Ti4VAl2C3 [R3m], neutral C vacancy (site 2 of 3), 40-atom cell | HSE06 hybrid DFT | DOS near E_F (about ±0.4 eV) 0.320 states/eV per atom
Ni3Ti-type TiPd3, Mn(Pd) center (site 2 of 2), 1 in 36 | r2SCAN meta-GGA | DOS near E_F (about ±0.4 eV) 0.480 states/eV per atom | electron spin polarization in an energy window around E_F -24.81 % | total spin moment m_s of the cell 2.854 Bohr magnetons | highest spin magnetic moment among all atomic sites 4.008 Bohr magnetons
tetragonal hafnium germanide (Hf2Ge) [#140] | WC+SOC | DOS near E_F (about ±0.4 eV) 0.468 states/eV per atom
monoclinic Ta-Ti-Co-Al compound TaTiCo4Al10 [#12] | r²SCAN+rVV10 | DOS near E_F (about ±0.4 eV) 0.539 states/eV per atom
monoclinic Ti-Cu-Al compound Ti3CuAl2 [#10], Al(Cu) (q = 0) center, 24-atom cell | HSE06 hybrid DFT | DOS near E_F (about ±0.4 eV) 0.649 states/eV per atom
hexagonal strontium lanthanum platinum phosphide (SrLaPt2P2) [#194], Vac(La) (q = 0) center, 36-atom cell | DFT (PBEsol) | DOS near E_F (about ±0.4 eV) 0.456 states/eV per atom
Ca2Y4AlGaO2 [I4/mmm] | DFT-LDA | DOS near E_F (about ±0.4 eV) 0.391 states/eV per atom | shear modulus (VRH average) 60.79 GPa | Hill-averaged Young's modulus 147.9 GPa | VRH Poisson's ratio 0.216 | polycrystalline P-wave velocity 5.976 km/s | transverse elastic wave velocity in the polycrystal 3.594 km/s
orthorhombic lead tin telluride (PbSnTe2) [#51], Sn(Pb) (q = 0) center, 32-atom cell | rMS-RPBEl | DOS near E_F (about ±0.4 eV) 0.186 states/eV per atom
FeTa2S6 [C2/m], neutral Ta vacancy, 27-atom cell | DFT-LDA | DOS near E_F (about ±0.4 eV) 0.391 states/eV per atom | electron spin polarization in an energy window around E_F -40.06 % | total spin moment m_s of the cell 6.661 Bohr magnetons | highest spin magnetic moment among all atomic sites 2.093 Bohr magnetons
tetragonal strontium copper arsenide (SrCu4As2) [#136] | HSE06 hybrid DFT | DOS near E_F (about ±0.4 eV) 0.151 states/eV per atom
tetragonal Y-Sc-Ag-Cu compound YScAgCu [#99], Cd(Cu) center, 1 in 8 | r2SCAN meta-GGA | DOS near E_F (about ±0.4 eV) 0.732 states/eV per atom
cubic Mo-Cr-Pt compound MoCr4Pt [#216] | AM05 | DOS near E_F (about ±0.4 eV) 0.960 states/eV per atom